transition-state theory on ωB97M-V//r2SCAN+rVV10 run on amorphous SiO2 with 4.1 OH per nm², reaction O-H* + AlMe3 → O-AlMe2* + CH4 (AlMe3 = trimethylaluminium), 1.45 nm² cell, gas at 10 Pa (remark: not checked against measurements; one patch of a glass that a learned potential made; the slab has a lower form) finished: Arrhenius activation energy of desorption of the gaseous product (250 °C) = 0.11 eV, log10 of the rate constant of desorption of the gaseous product in s⁻¹ (250 °C) = 11.8
transition-state theory on HSE06-D3(BJ)//r2SCAN+rVV10 run on amorphous HfO2 with 6.7 OH per nm², reaction O-H* + HfI4 → O-HfI3* + HI at a full inhibitor layer of (dimethylamino)trimethylsilane (bound by SiMe3(NMe2) + H* → SiC3H9* + C2H7N; 2.5 per nm²), less one molecule per cell,, 1.19 nm² cell, gas at 10 Pa (remark: not checked against measurements; one patch of a glass that a learned potential made; the rate leaves out the wait in a deeper state, so may be far too fast; with estimated vibrations) finished: Arrhenius activation energy of desorption of the gaseous product (250 °C) = 0.62 eV, log10 of the rate constant of desorption of the gaseous product in s⁻¹ (250 °C) = 9.6
transition-state theory on ωB97M-V//r2SCAN+rVV10 run on amorphous Si3N4 with 4.3 F and 4.3 NH per nm², reaction N-H* + SiMe3(NMe2) → N-SiMe3* + HNMe2 (SiMe3(NMe2) = (dimethylamino)trimethylsilane), 1.16 nm² cell, gas at 10 Pa (remark: not checked against measurements; its edge-sharing tetrahedra may be unusually reactive; one patch of a glass that a learned potential made; the slab has a lower form) finished: Arrhenius activation energy of desorption of the gaseous product (250 °C) = 0.38 eV, log10 of the rate constant of desorption of the gaseous product in s⁻¹ (250 °C) = 12.3
transition-state theory on r2SCAN+rVV10 run on amorphous Al2O3 surface with an OH density of 7.2 nm⁻², reaction C11H19O2* + H* → Hthd at a full inhibitor layer of 2,2,6,6-tetramethyl-3,5-heptanedione (enol) (bound by Hthd + OH* → C11H19O2* + H2O; 1.8 per nm²), supercell area of 1.11 nm² (remark: this method missed its lab check on layers' densities and losses; one patch of a glass that a learned potential made; the slab has a lower form) finished: Arrhenius activation energy of desorption of the gaseous product (250 °C) = 1.30 eV, log10 of the prefactor of desorption of the gaseous product in s⁻¹ (250 °C) = 18.4, log10 of the rate constant of desorption of the gaseous product in s⁻¹ (250 °C) = 5.9
transition-state theory on ωB97M-V//r2SCAN+rVV10 run on amorphous Ta2O5 surface with an OH density of 4.7 nm⁻², reaction O-H* + HfCp(NMe2)3 → O-Hf(C5H5)(NMe2)2* + HNMe2 (HfCp(NMe2)3 = (cyclopentadienyl)tris(dimethylamido)hafnium), lateral cell area 1.27 nm², under 10 Pa of gas (remark: not checked against measurements; an upper limit; one patch of a glass that a learned potential made; the slab has a lower form) finished: Arrhenius activation energy of desorption of the gaseous product (250 °C) = 0.91 eV, log10 of the rate constant of desorption of the gaseous product in s⁻¹ (250 °C) = 10.0
transition-state theory on rev-vdW-DF2//r2SCAN+rVV10 run on amorphous TiO2 surface with an OH density of 4.1 nm⁻², reaction [C5H13O2Si]* + Ru(tmm)(CO)3 → [C5H13O2Si]Ru(tmm)(CO)2* + CO (Ru(tmm)(CO)3 = tricarbonyl(trimethylenemethane)ruthenium) at a full inhibitor layer of trimethoxy(propyl)silane (bound by Si(nPr)(OMe)3 + H* → SiC5H13O2* + CH4O; 2.0 per nm²), lateral cell area 1.46 nm², under 10 Pa of gas (remark: not checked against measurements; one patch of a glass that a learned potential made; with estimated vibrations) finished: Arrhenius activation energy of desorption of the gaseous product (250 °C) = 0.16 eV, log10 of the rate constant of desorption of the gaseous product in s⁻¹ (250 °C) = 12.7